DFT results

Q: What does HSE06 on r2SCAN geometries give for an In atom (bonded to 5 O; 3.69 Å from the defect) at an O vacancy (charge +2; the missing O was bonded to 2 In and 2 Ga; nearest metals In at 2.2 Å, Ga at 2.4 Å, In at 2.5 Å, Ga at 2.6 Å and Ga at 3.4 Å) in amorphous In-Ga oxide (In:Ga = 3:1) (remark: such values missed their lab check, which had only other elements; a learned potential made the glass; includes a lasting rearrangement of the glass; the sign means little, as η is near 1)?
A: The nuclear quadrupole interaction constant C_Q(¹¹⁵In) is 193 MHz.

Task: estimate the ωB97M-V//ωB97X-D3(BJ) result for the appearance of Cl⁺ from gaseous ZrCl4(C2H4) under electron impact (co-products: ZrCl3(C2H4) + 2 e⁻) (remark: not checked against measurements).
Answer: thermochemical threshold at 0 K 17.02 eV

Task: estimate the ωB97M-V//ωB97X-D3(BJ) result for the gas-phase dissociative electron attachment e⁻ + Zr(NEt2)2 → Zr(NEt2) + NEt2⁻ (remark: not checked against measurements; a ground state's spin is unsure; spin-contaminated).
Answer: thermochemical threshold at 0 K 3.12 eV

Task: estimate the r2SCAN-D4//ωB97X-D3(BJ) result for the gas-phase dissociative electron attachment e⁻ + AlH2(iPr) → AlH(iPr)⁻ + H (remark: not checked against measurements).
Answer: thermochemical threshold at 0 K 2.49 eV

Task: estimate the HSE06 on r2SCAN geometries result for an O atom (bonded to 1 In and 3 Zn at 1.95 to 2.10 Å) in amorphous phase of In-Ga-Zn-O with 2:1:2 cation stoichiometry (pristine, quenched model 4) (remark: such values missed their lab check; a learned potential made the glass).
Answer: C_Q(¹⁷O) -2.20 MHz

Q: What does r2SCAN+rVV10 give for a single N adatom on Ta(110)?
A: The shortest interatomic distance to Ta at the top of the lowest hopping barrier is 1.91 Å, the perpendicular height at the transition state for the most favourable hop, referenced to the clean surface's highest atom is 1.23 Å, the Bader charge at the transition state of the lowest-barrier hop is -1.42 e and the unsigned Hirshfeld spin moment of the adatom in the transition state for the easiest hop is 0.00 Bohr magnetons.

Q: What does r2SCAN+rVV10 give for polar orthorhombic Hf0.5Zr0.5O2 containing Si on 6.25% of cation sites and uncompensated V_O on 3.12% of O sites (fully relaxed, single Hf15Zr15Si2O62 SQS) (remark: the polar phase is strongly distorted)?
A: The volume/cation is 33.34 Å³ and the mean polar displacement of the anions from their fluorite sites is 0.207 Å.

Q: What does detailed balance with unit sticking on RPBE//rev-vdW-DF2 give for Al(CH3)I2 adsorbed on Mo(111) (remark: the same calculation in rev-vdW-DF2 missed its lab check on binding energies)?
A: The log10 of the desorption rate constant in s⁻¹ at 200 °C is -10.9, the log10 of the desorption rate constant in s⁻¹ at 300 °C is -5.8 and the log10 of the desorption rate constant in s⁻¹ at 400 °C is -2.3.

Task: estimate the r2SCAN ΔSCF on r2SCAN+rVV10 geometries result for a Cl atom (in ClMoO2; bonded to Mo, and to Al of the surface) of reacted MoO2Cl2 (split into ClMoO2 (on Al and N) and Cl (on Al)) on clean (10-10) surface of AlN (1.08 nm⁻² coverage) (remark: its lab check passed, but had no case like this; other products may be lower).
Answer: binding energy Eb of the chlorine 2p3/2 level with respect to the vacuum level of the surface without adsorbates (calibrated to one measured line) 203.62 eV

Task: estimate the B2GP-PLYP-D3(BJ)//ωB97X-D3(BJ) result for the gas-phase dissociative electron attachment e⁻ + GeCl3(OtBu) → GeCl3 + OtBu⁻ (remark: not checked against measurements).
Answer: thermochemical threshold at 0 K 1.99 eV

Q: What does r2SCAN+rVV10//rev-vdW-DF2 give for CH2C/Al3Ta(110) (Al-terminated) (remark: the same calculation in rev-vdW-DF2 missed its lab check)?
A: The energy of formation from CH4(g) and H2(g) is 2.84 eV.

Task: estimate the scalar-relativistic r2SCAN result for an isolated neutral Cl–Os atom pair (lowest state found, referenced to the free atoms) (remark: not checked against measurements).
Answer: interaction potential at an internuclear distance of 0.3 Å 7520.5 eV, interaction potential at an internuclear distance of 0.35 Å 5035.6 eV, interaction potential at an internuclear distance of 0.4 Å 3482.6 eV, interaction potential at an internuclear distance of 0.45 Å 2454.0 eV, interaction potential at an internuclear distance of 0.5 Å 1764.2 eV and interaction potential at an internuclear distance of 0.6 Å 974.6 eV